DFT results

Compound & Space group & System & Functional & Remark & Maximum site-projected spin moment [μ_B] \\
\hline
hexagonal CrKO$_2$(11$\bar{2}$0) slab & P6$_3$/mmc & 7.6 Å film & HSEsol & not the ground state & 2.659 \\
HfZrMoO6 & P1 & - & DFT-r2SCAN & - & 1.094 \\
CdCl$_2$F$_2$Rb$_2$ & - & (100)-oriented film, about 9 Å thick (on the ordered crystal's own axes), with Cu for the outermost Cd & DFT-HSE06 & - & 0.768 \\
rhombohedral GeNiO$_3$(0001) slab & R$\bar{3}$ & 18.2 Å film & N12 & - & 1.518 \\
monoclinic Ca$_2$NiO$_6$W(010) slab & P2$_1$/c & 8.3 Å film & DFT-HSE06 & - & 1.757 \\
rhombohedral AlLaO$_3$ & R$\bar{3}$c & W$_\text{La}$ defect, 1 in 8 & DFT-PBEsol & doubtful & 1.586 \\
trigonal F$_6$GaNiTl(11$\bar{2}$0) slab & P312 & 10.4 Å film & DFT-r2SCAN & - & 1.756 \\
tetragonal AgAs$_5$Ba$_8$ & I$\bar{4}$ & Ge$_\text{As}$ defect (site 1 of 2), 10% Ge & DFT-HSE06 & doubtful: differences from other cells or methods may come from unequal k-meshes, smearings or other settings & 0.242 \\